substitutional nitrogen impurity (N_O) in low-density (5.24 g cm⁻³) amorphous InGaZnO₄, O site originally coordinated by Ga (1.87 Å) and two In (2.11, 2.15 Å), E_F at the CBM, referenced to ½N₂ and ½O₂ | HISS (remark: a learned potential made the glass; not checked against measurements, and a related check on crystals missed; one site in one model) | charged-state formation energy (q = +1) 6.16 eV | charged-state formation energy (q = -1) 3.04 eV
interstitial O in amorphous In-Zn-O with an In/Zn atomic ratio of 1/2, at a site where it rests at charge 0 as a peroxide ion, with O bonded to In at 2.23 Å, In at 2.32 Å, and O bonded to In at 2.19 Å, In at 2.29 Å, In at 2.41 Å, Fermi level at the conduction band minimum, against ½O2 | DD-PBE0 (remark: a learned potential made the glass; not checked against measurements, and a related check on crystals missed; one site in one model) | charged-state formation energy (q = 0) 0.81 eV | charged-state formation energy (q = -2) -1.22 eV
cyclo-[C(C(CH₂)₂)CHCHC(CH₃)CHCH] on Ru(101̄5) | rev-vdW-DF2 (remark: this method missed its lab check) | formation energy with CH₄(g) and H₂(g) as reference states 6.22 eV
CH3CCHC adsorbed on Rh(111) | RPBE//rev-vdW-DF2 (remark: the same calculation in rev-vdW-DF2 missed its lab check) | formation energy with CH₄(g) and H₂(g) as reference states 5.02 eV
interstitial O in amorphous In-Zn-O with an In/Zn atomic ratio of 1/1, at a site where it rests at charge 0 as a peroxide ion, with O bonded to Zn at 2.01 Å, Zn at 2.09 Å, In at 2.22 Å, and O bonded to In at 2.15 Å, In at 2.46 Å, Fermi level at the conduction band minimum, against ½O2 | DFT-r2SCAN (remark: a learned potential made the glass; not checked against measurements, and a related check on crystals missed; one site in one model) | charged-state formation energy (q = 0) 0.73 eV | charged-state formation energy (q = -2) -0.55 eV
SiCl₂CH₃/Cu(111) adsorption system | RPBE//rev-vdW-DF2 (remark: the same calculation in rev-vdW-DF2 missed its lab check) | E_f (vs. CH₄(g), SiH₄(g), HCl(g), H₂(g)) -0.94 eV
interstitial F in amorphous In-Ga-Zn oxide (In:Ga:Zn = 3:2:1), at a site where it rests at charge -1 as a fluoride ion, with F bonded to In at 2.07 Å, Zn at 2.11 Å, Fermi level at the conduction band minimum, against ½F2 | HISS (remark: a learned potential made the glass; not checked against measurements; one site in one model) | charged-state formation energy (q = -1) -3.68 eV
interstitial-type O defect near the boundary of non-crystalline SiO₂ on non-crystalline InGaZnO₄, 1.7 Å into the amorphous InGaZnO4 from interface 2, bonded to 1 O at charge +2, bonded to 1 Ga + 1 In + 1 Zn at charge -2, Fermi level at the VBM of amorphous InGaZnO4, against O2 molecules | HISS (remark: one site in one model; not checked against measurements) | ΔH_f (q = +1) -0.57 eV | ΔH_f (q = 0) 0.85 eV
Al(Me-amd)Cl adsorbed on Al/Co-terminated CoAl(110), Me-amd: N,N'-dimethylacetamidinate | optB88-vdW//rev-vdW-DF2 (remark: the same calculation in rev-vdW-DF2 missed its lab check) | ΔE_form, energy zero set by solid Al and CH₄, NH₃, HCl and H₂ gases -0.02 eV
F_i in a-In-Ga-Zn-O (In:Ga:Zn = 1:4:1), fluoride site at q = -1, bond lengths F–Ga 1.96 Å and F–Zn 2.11 Å, E_F at the CBM, referenced to ½F₂ | DFT-HSE06 (remark: a learned potential made the glass; not checked against measurements; one site in one model) | charged-state formation energy (q = -1) -3.04 eV
adsorbed AlH(CH₃) on Al/Ni-terminated NiAl(110) | RPBE//rev-vdW-DF2 (remark: the same calculation in rev-vdW-DF2 missed its lab check) | ΔE_form with Al(s) and CH₄(g) as reference states -0.11 eV
interstitial H2O (molecular or as 2 OH) in a-In-Ga-Zn-O with In:Ga:Zn = 2:1:2, at a site beside a void where it rests at charge 0 as two hydroxyls, with O bonded to Zn at 1.90 Å, In at 2.18 Å, and O bonded to Zn at 2.06 Å, Zn at 2.16 Å, Zn at 2.22 Å, Fermi level at the conduction band minimum, against water vapour | DFT-r2SCAN (remark: a learned potential made the glass; not checked against measurements, and a related check on crystals missed; without dispersion; one site in one model; includes a lasting rearrangement of the glass) | charged-state formation energy (q = 0) -0.81 eV
O_i in a-In-Ga-Zn-O (In:Ga:Zn = 5:1:3), at a site where it rests at charge 0 as a peroxide ion, with O bonded to Ga at 1.92 Å, In at 2.46 Å, In at 2.61 Å, and O bonded to Zn at 2.11 Å, In at 2.15 Å, Fermi level at the conduction band minimum, against ½O2 | DFT-HSE06 (remark: a learned potential made the glass; not checked against measurements, and a related check on crystals missed; one site in one model) | charged-state formation energy (q = 0) 1.02 eV | charged-state formation energy (q = -2) -0.50 eV
C atom adsorbed on the Hf/N-terminated (100) surface of HfN | optB88-vdW//rev-vdW-DF2 (remark: the same calculation in rev-vdW-DF2 missed its lab check; the program warned about an electronic state) | formation energy with CH₄(g) and H₂(g) as reference states 2.59 eV
O vacancy near the amorphous Al₂O₃/amorphous InGaZnO₄ interface, with the Fermi level at the a-InGaZnO₄ VBM and O₂ molecules as reference state, 5.1 Å into a-InGaZnO₄ from interface 1, bonds to 2 gallium and 2 zinc | HISS (remark: one site in one model; includes a wider rearrangement of the stack; not converged with the cell's size; a lower structure may be missing; not checked against measurements) | ΔH_f (q = +2) -3.27 eV
CH₃C(C)CH₂/W(110) adsorption system | r²SCAN+rVV10//rev-vdW-DF2 (remark: the same calculation in rev-vdW-DF2 missed its lab check) | formation energy with CH₄(g) and H₂(g) as reference states 2.27 eV
adsorbed Ni(CH₂CHCH₂)(CH₂CHCH) on Ni/Si-terminated NiSi(111) | r²SCAN+rVV10//rev-vdW-DF2 (remark: the same calculation in rev-vdW-DF2 missed its lab check) | reaction energy of formation from solid nickel, gaseous CH₄ and gaseous H₂ 4.37 eV
BO adsorption on Ru/Si-terminated CsCl-type RuSi(110) | rev-vdW-DF2 (remark: this method missed its lab check) | formation energy relative to BH₃(g), H₂O(g) and H₂(g) -1.72 eV
Ta(HF)NF3 adsorbed on N-terminated ε-TaN(10-11) | RPBE//rev-vdW-DF2 (remark: the same calculation in rev-vdW-DF2 missed its lab check; some starts fell apart, so it may be short-lived) | ΔE_f [Ta(s), HF(g), NH₃(g), H₂(g) reference] -6.08 eV
CCF/Ir(111) adsorption system | r²SCAN+rVV10//rev-vdW-DF2 (remark: the same calculation in rev-vdW-DF2 missed its lab check) | formation energy relative to CH₄(g), HF(g) and H₂(g) 3.65 eV
(O₂)_i in a-InZnO (In:Zn = 1:5), at a site beside a void where it rests at charge 0 as a triplet O2 molecule, with O bonded to In at 2.62 Å, and O bonded to Zn at 2.44 Å, Fermi level at the conduction band minimum, against O2 gas | DD-PBE0 (remark: a learned potential made the glass; not checked against measurements, and a related check on crystals missed; without dispersion; one site in one model; includes a lasting rearrangement of the glass) | charged-state formation energy (q = -1) -0.77 eV | charged-state formation energy (q = -2) -1.61 eV
Cl_i in a-In-Ga-Zn-O (In:Ga:Zn = 10:1:1), E_F = E_CBM, with respect to ½Cl₂, site geometry at charge -1: chloride ion, d(Cl–Zn) = 2.37 Å, d(Cl–In) = 2.72 Å | DFT-HSE06 (remark: a learned potential made the glass; not checked against measurements; one site in one model) | charged-state formation energy (q = -1) -1.21 eV
Al(Me-amd)(CH3) adsorbed on Al-terminated θ-CuAl2(001), Me-amd: N,N'-dimethylacetamidinate | rev-vdW-DF2 (remark: this method missed its lab check) | ΔE_f [Al(s), CH₄(g), NH₃(g), H₂(g) reference] 2.52 eV
surface-bound CH₂OH on (101̄1)-oriented hexagonal MoSi₂ with silicon termination | rev-vdW-DF2 (remark: this method missed its lab check; the surface itself rearranges) | formation energy relative to CH₄(g), H₂O(g) and H₂(g) 0.79 eV
interstitial C atom close to the interface between SiO₂ and 4H-SiC(11̄00), 5.7 Å into the amorphous SiO2 from interface 1, bonded to 1 O + 1 Si at charge +2, bonded to 1 O + 2 Si at charge -2, Fermi level at the VBM of 4H-SiC, against graphite | DFT-HSE06 (remark: one site in one model; includes a wider rearrangement of the stack; not checked against measurements) | ΔH_f (q = +2) 3.24 eV | ΔH_f (q = 0) 4.07 eV | ΔH_f (q = -1) 7.57 eV
an N vacancy near the interface of SiO2 on Si3N4, 1.1 Å into the amorphous SiO2 from interface 1, at a site bonded to 3 Si, Fermi level at the VBM of amorphous Si3N4, against N2 molecules | HISS (remark: one site in one model; the defect moves or rebonds away from this site; probably a metastable form; not converged with the cell's size; not checked against measurements) | ΔH_f (q = -1) 6.51 eV
MoCl/Mo(111) adsorption system | optB88-vdW//rev-vdW-DF2 (remark: the same calculation in rev-vdW-DF2 missed its lab check) | reaction energy of formation from solid molybdenum, gaseous HCl and gaseous H₂ -2.13 eV
O_i in a-In-Ga-Zn-O (In:Ga:Zn = 2:1:3), at a site where it rests at charge 0 as a peroxide ion, with O bonded to Zn at 1.95 Å, Zn at 1.97 Å, Zn at 2.43 Å, and O bonded to Zn at 1.95 Å, In at 2.22 Å, Fermi level at the conduction band minimum, against ½O2 | DD-PBE0 (remark: a learned potential made the glass; not checked against measurements, and a related check on crystals missed; a single hole may be bound too weakly; one site in one model; a lower form of another sort isn't counted) | charged-state formation energy (q = -1) 0.55 eV
+2 charge state of the peroxide created when holes self-trap in amorphous 2:1:1 In-Ga-Zn oxide, on atoms within a few Å of an O site at the top of the valence band, originally bonded to Ga at 1.94 Å, Zn at 1.95 Å, In at 2.06 Å, Fermi level at the conduction band minimum, against the perfect film | DD-PBE0 (remark: a learned potential made the glass; not checked against measurements, and a related check on crystals missed; one site in one model) | charged-state formation energy (q = +2) 3.50 eV
SiH2Br adsorbed on Si-terminated C49-TiSi2(021) (axes a < c < b) | optB88-vdW//rev-vdW-DF2 (remark: the same calculation in rev-vdW-DF2 missed its lab check) | formation energy relative to SiH₄(g), HBr(g) and H₂(g) -1.76 eV
adsorbed SiF₂CH₃ on the Si-terminated (011) facet of IrSi (axes chosen so that b < a < c) | r²SCAN+rVV10//rev-vdW-DF2 (remark: the same calculation in rev-vdW-DF2 missed its lab check; some starts fell apart, so it may be short-lived) | E_f (vs. CH₄(g), SiH₄(g), HF(g), H₂(g)) -4.03 eV
adsorbed AlH(CH₃)₂Br on Al-terminated Al₃Ti(110) | RPBE//rev-vdW-DF2 (remark: the same calculation in rev-vdW-DF2 missed its lab check; some starts fell apart, so it may be short-lived) | ΔE_f [Al(s), HBr(g), CH₄(g), H₂(g) reference] -0.10 eV